Calculated properties

Task: estimate the r²SCAN result for an O vacancy with added N near the interface of amorphous SiO2 on amorphous InGaZnO4 (model 2) (1.3 Å into the amorphous InGaZnO4 from interface 2) (remark: one site in one model; a metastable level in HSE06; the glass itself may hold the carrier; includes a wider rearrangement of the stack; the same calculation in HSE06 missed its lab check).
Answer: transition level above valence band of amorphous InGaZnO4 (+2/+1) 1.31 eV, transition level above valence band of amorphous InGaZnO4 (+1/0) 1.15 eV and transition level above valence band of amorphous InGaZnO4 (0/-1) 0.95 eV

Q: What does TASK give for a-Al2O3/a-InGaZnO4 interface with a nearby oxygen vacancy (0.7 Å from interface 2 on the amorphous InGaZnO4 side) (remark: one site in one model; the glass itself may hold the carrier; a lower structure may be missing; the same calculation in HSE06 missed its lab check)?
A: The transition level above valence band of amorphous InGaZnO4 (+2/0) is 2.21 eV.